Calculations on the band of the skeletal bend at Mo bonded to Cl and three O (the higher in wavenumber of 2 such; one mode per cell) at the reacting site after the step O-H* + MoO2Cl2 → O-MoO2Cl* + HCl on Ge(100)-2×1 saturated with one OH and one H per dimer (OH groups aligned on one side of the row) (1.3 nm² cell) with rev-vdW-DF2 (remark: not checked against measurements; the product may have lower forms) yield an IR intensity per cell with the field normal to the surface of 1.3 km/mol.
Calculations on Si substituting for Al at the coincidence interface of Al-terminated θ-CuAl2(001) with TiN(001) (substituting for Al 1.7 Å from the interface plane, one solute atom per 0.72 nm², matched at 1:4 surface cells, rotated by 0°, TiN strained by 0.3% and 0.3%) with r²SCAN (remark: not checked against measurements; an idealized interface, with no sites tried inside the TiN; the solute relaxes over 1 Å off that site) yield a segregation energy E_seg (zero: solute substituting in bulk CuAl₂, negative: bound) of -0.01 eV.
Calculations on HfO₂ in the centrosymmetric, antipolar orthorhombic Pbca structure (clamped to the polar phase's (001) plane at +2% biaxial strain, in its own lowest orientation) with r²SCAN (remark: not checked against measurements) yield a total energy relative to the ferroelectric orthorhombic (Pca2_1) film of -20.2 meV per formula unit.
With r²SCAN, we obtain for a N–Zn defect pair (N_Si–Zn_Si) in diamond cubic elemental silicon [Fd3̄m] (charge -1, C3v symmetry, local vibrational mode: the only one, 2-fold degenerate) a harmonic ¹⁴N → ¹⁵N isotope shift for the defect N atom of -16.6 1/cm.